Simulation summary

r2SCAN+rVV10 run on MnSbS2Br [C2/m], (101) surface finished: γ_surf = 0.3 J m-2
r2SCAN run on ScZn3As3 [P6_3mc, #186], (10-11) face (remark: may be polar) finished: γ_surf = 0.7 J m-2
r2SCAN run on ScZrCo2Si2 [P2_1/m, #11], (10-1) face finished: γ_surf = 1.8 J m-2
r2SCAN run on Ni12Pt12Si22BAs [P1, #1], (001) face, treated as non-magnetic finished: γ_surf = 1.2 J m-2